When an In atom (bonded to 5 O at 2.07 to 2.22 Å) in indium zinc oxide (amorphous, 1 In per 3 Zn) (non-defective cell, melt-quench realization 1) is calculated with r2SCAN meta-GGA (remark: such values missed their lab check, which had only other elements; a learned potential made the glass), the C_Q (e²qQ/h) of ¹¹⁵In is -152 MHz and the EFG tensor asymmetry is 0.31.

We ran LAK on r2SCAN geometries on an In atom (bonded to 5 O; 3.65 Å from the defect) at interstitial H (charge -1; as H on metal; nearest metals Zn at 1.7 Å, Zn at 1.9 Å, Zn at 2.1 Å, Ga at 2.7 Å and Zn at 2.7 Å) in amorphous InGaZnO4 of low density (5.53 g/cm³) (remark: such values missed their lab check, which had only other elements; a learned potential made the glass; usually not the lowest form at this charge; the sign means little, as η is near 1) and found that its C_Q (e²qQ/h) of ¹¹⁵In is 222 MHz.

We ran LAK on r2SCAN geometries on an In atom (bonded to 6 O; 3.91 Å from the defect) at interstitial H (charge -1; as a hydroxyl; nearest metals Ga at 2.4 Å, Ga at 2.7 Å, In at 2.7 Å, Ga at 2.8 Å and Ga at 3.1 Å) in amorphous indium gallium zinc oxide with an atomic ratio of In:Ga:Zn = 2:1:1 (remark: such values missed their lab check, which had only other elements; a learned potential made the glass; the structure isn't a minimum in HSE06; it may ionize in a larger cell; metals trap two of the electrons, and in HSE06 such forms are almost never as stable as charge +1) and found that its C_Q (e²qQ/h) of ¹¹⁵In is -157 MHz.

We ran HSE06 on r2SCAN geometries on an In atom (neighbours O at 2.03, 2.14, 2.34 and 2.59 Å; H at 1.73 Å; nearest metal Zn at 3.16 Å; 1.73 Å from the defect) at an O vacancy holding one H (charge -1; as H on metal; the missing O was bonded to 1 In and 2 Zn; nearest metals Zn at 1.8 Å, In at 2.1 Å, Zn at 2.8 Å, Zn at 2.8 Å and Zn at 3.0 Å) in amorphous In-Ga-Zn oxide (In:Ga:Zn = 1:3:6) (remark: such values missed their lab check, which had only other elements; a learned potential made the glass; it may ionize in a larger cell; metals trap two of the electrons, and in HSE06 such forms are almost never as stable as charge +1) and found that its C_Q (e²qQ/h) of ¹¹⁵In is -564 MHz and its EFG tensor asymmetry is 0.50.

When an In atom (bonded to 5 O at 2.06 to 2.34 Å) in glassy In2O3 (non-defective cell, melt-quench realization 4) is calculated with HSE06 on r2SCAN geometries (remark: such values missed their lab check, which had only other elements; a learned potential made the glass), the C_Q (e²qQ/h) of ¹¹⁵In is -203 MHz.

We ran r2SCAN with semicore states on an In atom (bonded to 5 O at 2.10 to 2.24 Å) in amorphous indium gallium zinc oxide with an atomic ratio of In:Ga:Zn = 3:1:1 (non-defective cell, melt-quench realization 4) (remark: such values missed their lab check, which had only other elements; a learned potential made the glass) and found that its C_Q (e²qQ/h) of ¹¹⁵In is 185 MHz.

We ran r2SCAN meta-GGA on an In atom (bonded to 5 O; 2.98 Å from the defect) at an O vacancy holding one H (charge -1; as H on metal; the missing O was bonded to 3 In and 1 Ga; nearest metals Ga at 1.3 Å, In at 1.7 Å, In at 2.6 Å, In at 2.6 Å and In at 3.7 Å) in indium gallium oxide (amorphous, 3 In per 1 Ga) (remark: such values missed their lab check, which had only other elements; a learned potential made the glass; metals trap two of the electrons, and in HSE06 such forms are almost never as stable as charge +1) and found that its C_Q (e²qQ/h) of ¹¹⁵In is 373 MHz and its EFG tensor asymmetry is 0.41.

When an In atom (bonded to 5 O at 2.02 to 2.29 Å) in amorphous In-Ga-Zn oxide (In:Ga:Zn = 2:2:1) (defect-free, quenched sample 1) is calculated with HSE06 on r2SCAN geometries (remark: such values missed their lab check, which had only other elements; a learned potential made the glass), the C_Q (e²qQ/h) of ¹¹⁵In is -199 MHz.

When an In atom (bonded to 6 O; 3.33 Å from the defect) at an O vacancy holding one H (charge +1; as H on metal; the missing O was bonded to 2 In and 2 Ga; nearest metals Ga at 1.8 Å, Ga at 2.1 Å, In at 2.5 Å, In at 2.5 Å and Zn at 3.2 Å) in amorphous indium gallium zinc oxide with an atomic ratio of In:Ga:Zn = 4:2:3 is calculated with LAK on r2SCAN geometries (remark: such values missed their lab check, which had only other elements; a learned potential made the glass), the C_Q (e²qQ/h) of ¹¹⁵In is -260 MHz.

We ran r2SCAN meta-GGA on an In atom (neighbours O at 2.16, 2.21, 2.23, 2.24 and 2.37 Å; H at 1.87 Å; nearest metal Ga at 3.12 Å; 1.87 Å from the defect) at interstitial H (charge -1; as H on metal; nearest metals In at 1.9 Å, In at 2.0 Å, Ga at 2.8 Å, Ga at 3.0 Å and In at 3.5 Å) in amorphous indium gallium zinc oxide with an atomic ratio of In:Ga:Zn = 3:2:1 (remark: such values missed their lab check, which had only other elements; a learned potential made the glass; the structure isn't a minimum in HSE06; usually not the lowest form at this charge) and found that its C_Q (e²qQ/h) of ¹¹⁵In is 204 MHz and its EFG tensor asymmetry is 0.86.

When an In atom (bonded to 5 O and 1 H; to 6 O without the defect; 2.27 Å from the defect) at an O vacancy holding two H (charge 0; as two H on metals; the missing O was bonded to 4 In; nearest metals In at 2.1 Å, In at 2.1 Å, In at 2.3 Å, In at 2.5 Å and In at 3.5 Å) in indium zinc oxide (amorphous, 1 In per 1 Zn) is calculated with HSE06 on r2SCAN geometries (remark: such values missed their lab check, which had only other elements; a learned potential made the glass; includes a lasting rearrangement of the glass), the C_Q (e²qQ/h) of ¹¹⁵In is 204 MHz.

We ran r2SCAN meta-GGA on an In atom (bonded to 4 O and 1 H; to 5 O without the defect; 1.92 Å from the defect) at an O vacancy holding one H (charge +1; as H on metal; the missing O was bonded to 1 In, 2 Ga and 1 Zn; nearest metals Ga at 1.8 Å, Ga at 2.1 Å, In at 2.2 Å, Zn at 2.4 Å and Zn at 3.6 Å) in amorphous indium gallium zinc oxide with an atomic ratio of In:Ga:Zn = 1:2:1 (remark: such values missed their lab check, which had only other elements; a learned potential made the glass) and found that its C_Q (e²qQ/h) of ¹¹⁵In is 320 MHz and its EFG tensor asymmetry is 0.81.

We ran r2SCAN meta-GGA on an In atom (bonded to 5 O; 3.56 Å from the defect) at an O vacancy holding two H (charge 0; as two H on metals; the missing O was bonded to 2 In, 1 Ga and 1 Zn; nearest metals Ga at 2.2 Å, Zn at 2.2 Å, In at 2.2 Å, In at 2.3 Å and In at 3.6 Å) in amorphous indium gallium zinc oxide with an atomic ratio of In:Ga:Zn = 10:1:1 (remark: such values missed their lab check, which had only other elements; a learned potential made the glass) and found that its C_Q (e²qQ/h) of ¹¹⁵In is -121 MHz and its EFG tensor asymmetry is 0.80.

When an In atom (bonded to 6 O; 2.74 Å from the defect) (the higher in coupling of 2 such) at interstitial H (charge -1; as a hydroxyl; nearest metals Zn at 2.4 Å, Ga at 2.5 Å, In at 2.7 Å, In at 2.7 Å and In at 2.7 Å) in amorphous indium gallium zinc oxide with an atomic ratio of In:Ga:Zn = 2:1:3 is calculated with HSE06 on r2SCAN geometries (remark: such values missed their lab check, which had only other elements; a learned potential made the glass; metals trap two of the electrons, and in HSE06 such forms are almost never as stable as charge +1; includes a lasting rearrangement of the glass), the C_Q (e²qQ/h) of ¹¹⁵In is 124 MHz.

We ran HSE06 on r2SCAN geometries on an In atom (bonded to 6 O; 2.84 Å from the defect) at an O vacancy holding two H (charge +2; as one H on metal and a hydroxyl; the missing O was bonded to 3 In and 1 Zn; nearest metals In at 2.1 Å, In at 2.1 Å, In at 2.6 Å, Zn at 2.7 Å and In at 3.6 Å) in amorphous indium gallium zinc oxide with an atomic ratio of In:Ga:Zn = 5:1:3 (remark: such values missed their lab check, which had only other elements; a learned potential made the glass; includes a lasting rearrangement of the glass) and found that its C_Q (e²qQ/h) of ¹¹⁵In is -205 MHz.

We ran HSE06 on r2SCAN geometries on an In atom (with a share of the trapped electrons; neighbours O at 2.08, 2.16, 2.24 and 2.35 Å; nearest metal Ga at 2.70 Å; 2.13 Å from the defect) at an O vacancy holding one H (charge -1; as H on metal; the missing O was bonded to 3 Ga; nearest metals Ga at 1.4 Å, In at 2.1 Å, Zn at 2.4 Å, Ga at 3.3 Å and Ga at 3.4 Å) in amorphous indium gallium zinc oxide with an atomic ratio of In:Ga:Zn = 1:3:2 (remark: such values missed their lab check, which had only other elements; a learned potential made the glass; metals trap two of the electrons, and in HSE06 such forms are almost never as stable as charge +1) and found that its C_Q (e²qQ/h) of ¹¹⁵In is -277 MHz and its EFG tensor asymmetry is 0.32.

When an In atom (bonded to 4 O; to 5 O without the defect; 1.59 Å from the defect) at an O vacancy holding one H (charge -1; as H on metal; the missing O was bonded to 1 In, 1 Ga and 2 Zn; nearest metals Zn at 1.6 Å, In at 1.6 Å, Zn at 2.1 Å, Zn at 2.4 Å and Ga at 2.9 Å) in amorphous In-Ga-Zn oxide (In:Ga:Zn = 1:1:4) is calculated with r2SCAN meta-GGA (remark: such values missed their lab check, which had only other elements; a learned potential made the glass; it may ionize in a larger cell; metals trap two of the electrons, and in HSE06 such forms are almost never as stable as charge +1; the sign means little, as η is near 1), the C_Q (e²qQ/h) of ¹¹⁵In is -206 MHz and the EFG tensor asymmetry is 0.98.

When an In atom (bonded to 5 O; 3.50 Å from the defect) at an O vacancy holding one H (charge -1; as H on metal; the missing O was bonded to 2 In, 1 Ga and 1 Zn; nearest metals Zn at 1.9 Å, In at 2.0 Å, In at 2.5 Å, Ga at 2.6 Å and Zn at 3.2 Å) in amorphous indium gallium zinc oxide with an atomic ratio of In:Ga:Zn = 2:1:2 is calculated with HSE06 on r2SCAN geometries (remark: such values missed their lab check, which had only other elements; a learned potential made the glass; metals trap two of the electrons, and in HSE06 such forms are almost never as stable as charge +1), the C_Q (e²qQ/h) of ¹¹⁵In is 276 MHz.

When an In atom (bonded to 5 O; 2.73 Å from the defect) at interstitial H (charge +1; as a hydroxyl; nearest metals Zn at 2.4 Å, In at 2.7 Å, In at 2.7 Å, Zn at 2.8 Å and In at 2.9 Å) in indium zinc oxide (amorphous, 2 In per 1 Zn) is calculated with HSE06 on r2SCAN geometries (remark: such values missed their lab check, which had only other elements; a learned potential made the glass; includes a lasting rearrangement of the glass; the sign means little, as η is near 1), the C_Q (e²qQ/h) of ¹¹⁵In is -142 MHz.

We ran LAK on r2SCAN geometries on an In atom (bonded to 5 O; 3.73 Å from the defect) at interstitial H (charge -1; as H on metal; nearest metals Zn at 1.6 Å, In at 1.8 Å, In at 3.0 Å, Ga at 3.2 Å and In at 3.2 Å) in amorphous indium gallium zinc oxide with an atomic ratio of In:Ga:Zn = 4:1:1 (remark: such values missed their lab check, which had only other elements; a learned potential made the glass; usually not the lowest form at this charge) and found that its C_Q (e²qQ/h) of ¹¹⁵In is 111 MHz.

We ran r2SCAN meta-GGA on an In atom (bonded to 6 O; 3.42 Å from the defect) at an O vacancy holding two H (charge 0; as two H on metals; the missing O was bonded to 3 In and 1 Zn; nearest metals In at 2.1 Å, Zn at 2.3 Å, In at 2.5 Å, In at 2.6 Å and Zn at 3.4 Å) in amorphous indium gallium zinc oxide with an atomic ratio of In:Ga:Zn = 1:1:2 (remark: such values missed their lab check, which had only other elements; a learned potential made the glass; includes a lasting rearrangement of the glass) and found that its C_Q (e²qQ/h) of ¹¹⁵In is 172 MHz and its EFG tensor asymmetry is 0.83.

We ran HSE06 on r2SCAN geometries on an In atom (bonded to 6 O; 3.54 Å from the defect) at an O vacancy (charge +2; the missing O was bonded to 1 In and 2 Ga; nearest metals Ga at 2.2 Å, In at 2.3 Å, Ga at 2.4 Å, Ga at 3.4 Å and Zn at 3.5 Å) in amorphous In-Ga-Zn oxide (In:Ga:Zn = 2:3:1) (remark: such values missed their lab check, which had only other elements; a learned potential made the glass) and found that its C_Q (e²qQ/h) of ¹¹⁵In is -106 MHz.

We ran HSE06 on r2SCAN geometries on an In atom (bonded to 5 O at 2.05 to 2.20 Å) in amorphous In-Ga oxide (In:Ga = 1:2) (defect-free, quenched sample 2) (remark: such values missed their lab check, which had only other elements; a learned potential made the glass) and found that its C_Q (e²qQ/h) of ¹¹⁵In is -264 MHz.

When an In atom (bonded to 6 O at 2.08 to 2.37 Å) in indium zinc oxide (amorphous, 1 In per 2 Zn) (non-defective cell, melt-quench realization 2) is calculated with LAK on r2SCAN geometries (remark: such values missed their lab check, which had only other elements; a learned potential made the glass), the C_Q (e²qQ/h) of ¹¹⁵In is 254 MHz.